Simulation summary

1. orthorhombic InCuO in No. 67: PW91 volume 18.0 A^3/atom
2. cubic Cu4OS in No. 215, -2% uniaxial strain along [111]: HSE06 theoretical bandgap 2.39 eV